Simulation summary

With TASK on r2SCAN geometries, we obtain for MgZnO₂ in space group Pmc2₁ doped to 1.3×10²¹ cm⁻³ with Si on the Zn sublattice (6.25% of sites) (neutral dopants arranged periodically in an ordered alloy, fixed undoped r2SCAN cell, without spin-orbit interaction) (remark: the same calculation in HSE06 missed its lab check) an electron optical effective mass along a from the rigid bands of the pristine host at equal carrier density of 0.585 m_0, an electron optical effective mass along b from the rigid bands of the pristine host at equal carrier density of 0.621 m_0 and an electron optical mass parallel to c for the rigid-band host at equal carrier concentration of 0.593 m_0. Calculations on Mo incorporated on the In sublattice complexed with F at an interstitial site in bixbyite indium sesquioxide (charge +1, spin 1/2, on the In site with 6 O at a mean 2.19 Å, about C1 symmetry, nucleus: Mo with 6 O at 1.85 to 2.18 Å and 1 F at 2.07 Å, part of the defect and with the most spin) with DD-PBE0 on HSE06 geometries yield an atomic spin population (Voronoi partitioning) of 0.826 electrons. With r2SCAN meta-GGA, we obtain for boundary diffusion of H in hcp Ru along the (10-13)[1-210] symmetric tilt boundary (remark: this method missed its lab check) a diffusion barrier of interstitial H along [1-210] of 0.36 eV and a diffusion barrier of interstitial H along [30-3-2] of 0.91 eV. Calculations on an O vacancy with added 2 H near the interface of SiO2 on Si0.75Ge0.25(110) strained to Si (a-SiO₂ side of interface 1, d = 0.3 Å) with HSE06 hybrid DFT (remark: one site in one model; includes a wider rearrangement of the stack; not checked against measurements) yield an E_bind(2 H) referenced to free atoms, positive for binding, q = -1 for both initial and final states of 4.01 eV and an E_bind(2 H) referenced to free atoms, positive for binding, q = -2 for both initial and final states of 3.54 eV. Calculations on an O atom (bonded to 1 In and 3 Zn; 3.23 Å from the defect) at an O vacancy (charge +2; the missing O was bonded to 1 In and 3 Zn; nearest metals Zn at 1.9 Å, Zn at 2.3 Å, In at 2.3 Å, Zn at 2.6 Å and Zn at 2.9 Å) in amorphous indium-zinc oxide (1:2 In:Zn) with r2SCAN meta-GGA (remark: such values missed their lab check; a learned potential made the glass) yield a ¹⁷O C_Q of 3.50 MHz and a ηQ of 0.54. Calculations on self-trapped holes (a peroxide at charge +2) in amorphous InGaZnO4 (cooled at 270 K/ps) (charge +2, as a peroxide ion, with O bonded to Zn at 2.03 Å, Zn at 2.14 Å, In at 2.30 Å, and O bonded to In at 2.28 Å, In at 2.38 Å, In at 2.56 Å) with r2SCAN meta-GGA (remark: a learned potential made the glass) yield an O–O bond length of 1.511 Å, a largest harmonic vibrational wavenumber with only the defect atoms free to move of 823 cm-1 and a Bader charge averaged over those O atoms of -0.72 e. With transition-state theory on rev-vdW-DF2//r2SCAN+rVV10, we obtain for the reaction Ge2H6(g) → Ge2H5* + H* (dissociative adsorption) at the two atoms of one dimer (bare Ge and bare Ge) on clean Si(001) 2×1 (slab model with a 2.36 nm² lateral cell) (remark: r2SCAN+rVV10 missed its lab check on barriers; a barrierless path may exist) a base-10 logarithm of the rate constant (s⁻¹) at 800 °C, with the adsorbed state as the initial state of 8.8 and a base-10 logarithm of the rate constant (s⁻¹) at 1000 °C, with the adsorbed state as the initial state of 9.2. With ωB97M-V/SMD//B3LYP-D4, we obtain for the aqueous cleavage of the Si-H bond of SiH(SiH3)2-H (a cluster model of silicon) by OH⁻ (2 further explicit waters, etchant at 1 mol/L, associative path) (remark: this method missed its lab check; rough, as its top isn't a saddle) a gas-phase electronic component of the free-energy barrier at 25 °C of -81.1 kJ mol⁻¹, a ΔΔG‡_solv (continuum model, 25 °C) of 85.6 kJ mol⁻¹, a vibrational zero-point term in the activation Gibbs energy at T = 25 °C of 0.5 kJ mol⁻¹ and a thermal enthalpy component of the free energy barrier at 25 °C of -0.4 kJ mol⁻¹. Calculations on La incorporated on the Zr sublattice complexed with the O vacancy in ordered Hf₀.₅Zr₀.₅O₂ (Pc) (1Hf+2Zr-coordinated O site (mean 2.11 Å), net spin polarization 0 μB in the -1 charge state and 1 μB in the -2 charge state) with DD-r2SCAN (remark: one charge is never the lowest (negative U); such barriers missed their lab check, and real ones can be far lower) yield a classical electron trapping barrier from configuration-coordinate potential energy curves, defect charge -1 before capture of 0.00 eV and a Marcus activation energy for electron capture by the defect in charge state -1 of 0.01 eV. With CCSD(T)//ωB97X-D3(BJ), we obtain for the gas-phase dissociation Mo(CO)(PMe3) → Mo(PMe3) + CO (remark: not checked against measurements; some of this molecule's thresholds have a large triples correction; a ground state's spin is unsure) a bond dissociation energy at 0 K of 1.62 eV. Calculations on an In atom (neighbours O at 2.11, 2.17, 2.21 and 2.43 Å; H at 1.74 Å; nearest metal Ga at 3.09 Å; 1.74 Å from the defect) at an O vacancy with one H 2.5 Å away (charge -1; as H on metal; the missing O was bonded to 3 In and 1 Ga; the metals nearest to the vacant site are Ga at 1.6 Å, In at 2.1 Å, In at 2.2 Å, In at 2.4 Å and In at 3.6 Å) in a-In–Ga–Zn–O with cation ratio In:Ga:Zn = 10:1:1 with r2SCAN meta-GGA (remark: such values missed their lab check, which had only other elements; a learned potential made the glass; the structure isn't a minimum in HSE06; metals trap two of the electrons, and in HSE06 such forms are almost never as stable as charge +1) yield a ¹¹⁵In C_Q of -389 MHz and a ηQ of 0.84. With RPBE, we obtain for strontium fluoride (SrF₂) (Fm-3m) (CaF2 prototype, tensile axis ∥ [100], all other σij = 0) (remark: the same calculation in r2SCAN missed its lab check; in r2SCAN an instability sets in before the peak) an ideal tensile strength (first maximum of the true stress) of 26.5 GPa. With r2SCAN molecular dynamics, we obtain for the recoil ejection of Ge from the surface of bare Ge(111), with adatoms and rest atoms (2×2) (kick along the outward normal to the Ge atom, which has 4 Ge-Ge bonds to the surface and is outermost, 1.66 nm² cell at 0 K) (remark: this method missed its lab check on differences between elements' cohesive energies; from the kinematics of one elastic head-on hit from behind, so not a sputtering threshold) a min. He ion impact energy for threshold recoil of 28.7 eV, a min. Ne ion impact energy for threshold recoil of 8.36 eV, a min. Ar ion impact energy for threshold recoil of 6.21 eV, a min. Kr ion impact energy for threshold recoil of 5.72 eV, a min. Xe ion impact energy for threshold recoil of 6.20 eV and a threshold electron energy for knock-on ejection of 162 keV. Calculations on the ligand transfer Cl* + Zn(CH3)2 → CH3* + ZnCl(CH3), which hands CH3 to a top Hf atom (originally bonded to 4 O and 3 Cl) on chlorinated monoclinic HfO2(-111), with 9.2 Cl per nm² (1.31 nm² cell) with r2SCAN+rVV10 (remark: this method missed its lab check on barriers; includes the strain of a crowded layer; the product has a lower form) yield a largest cumulative energy rise from any state to a later one on the reaction and desorption pathway of 1.84 eV. Calculations on TaCl₅* + Si* → TaCl₄* + SiCl* on Si-terminated TaSi₂(10-12) with a Si precoverage of 11.8 per nm² (slab area 1.53 × 10⁻¹⁴ cm² per cell) with rev-vdW-DF2 (remark: the surface itself rearranges) yield a stretched Ta-Cl bond length in the TS geometry (bond breaking) of 3.16 Å, a forming Cl-Si bond distance at the TS of 2.24 Å, a modulus of the imaginary harmonic frequency of the transition structure on a rigid slab of 21 cm-1, a net adsorbate charge at the transition state from Bader analysis of -0.09 e and a ΔE_ZPE‡ for the forward reaction of -0.02 eV. With HSE06 hybrid DFT, we obtain for an O vacancy with added 2 H near the interface of orthorhombic Hf0.5Zr0.5O2(100) on amorphous SiO2 (1.8 Å into the orthorhombic Hf0.5Zr0.5O2 from interface 1) (remark: one site in one model) an integrated spin density in charge state +2 of 0.00 Bohr magnetons.